an O vacancy with added H near the interface of amorphous Al2O3 on β-Ga2O3(-201) (1.1 Å into the β-Ga2O3 from interface 1) was studied in r²SCAN (remark: one site in one model; not checked against measurements), where its binding energy (positive if bound) relative to interstitial H 4.3 Å into the β-Ga2O3 (Fermi level at mid-gap of β-Ga2O3) equals 0.28 eV and its binding energy (positive if bound) relative to interstitial H 4.3 Å into the β-Ga2O3 (Fermi level at the CBM of β-Ga2O3) equals 0.28 eV.